With HSE06+D3(BJ), we obtain for a 2D form of monoclinic TiSn₂Pt₂Se₁₀ in C2/m (2 ML) an E_vac − E_CBM of 5.3 eV.
Calculations on orthorhombic W₂B₃(1 0 0) surface in Imm2 (slab thickness = 9.1 Å) with r²SCAN+SOC (remark: doubtful: it includes the strain energy of another functional's geometry) yield a specific surface energy of 3.4 J/m^2.
With PBEsol+D3(BJ), we obtain for a neutral Ag antisite on the Au site (Ag(Au)) in sylvanite AuAgTe₄ (supercell of 24 atoms) a theoretical electronic gap between occupied and empty levels of 0.000 eV.
With LDA, we obtain for a neutral V interstitial in VW2TaS8 in P3m1 (36-atom cell, from the pure elements) (remark: doubtful: it includes the strain energy of another functional's geometry) a formation energy E_f of 2.1 eV.
Calculations on CeOBiS2 in P4/nmm with HSE06 yield a net magnetic moment μ of 0.2 μB per atom.
With PBEsol, we obtain for trigonal SnGeSi₄ in P3m1 a theoretical electronic gap between occupied and empty levels of 0.022 eV.
Calculations on tetragonal MgBeSn₂P₄ in I4̄ with r2SCAN yield a cell volume per atom of 22 Å^3/atom.
Calculations on LaRhGa4Ge2 in P4/mmm with BEEF-vdW yield an enthalpy of formation of -0.5 eV atom⁻¹.